| compound | symmetry | method | result |
|---|---|---|---|
| monoclinic Ir₃RhNi₂ | C2/c, monoclinic | r2SCAN meta-GGA | occupation n_3d per Ni atom 8.8; occupied Ni 3d band center relative to the Fermi level -1.98 eV; occupation n_4d per Rh atom 8.2; occupied Rh 4d band center relative to the Fermi level -3.29 eV; occupation n_5d per Ir atom 7.9; occupied Ir 5d band center relative to the Fermi level -3.89 eV |
| triclinic C₂₆H₁₆N₈O₄ | P1̄, triclinic | r²SCAN+rVV10 | occupation n_2p per N atom 3.5; centroid of the occupied N 2p PDOS (E_VBM = 0) -4.54 eV |